{"compound": "AsIn₂Sb", "space_group": "P4/nmm", "system": "(101) face, 8.5 Å film", "method": "r²SCAN", "mean nearest-neighbour (NN) spacing [Å]": 2.760, "film thickness measured between the outermost atomic centers [Å]": 6.698, "separation of the closest pair of atoms [Å]": 2.623}
{"compound": "Ti₂NbCo₃ intermetallic", "space_group": "Imma", "system": "(001) face, 5.9 Å film", "method": "r²SCAN", "mean nearest-neighbour (NN) spacing [Å]": 2.519, "film thickness measured between the outermost atomic centers [Å]": 4.239, "separation of the closest pair of atoms [Å]": 2.408}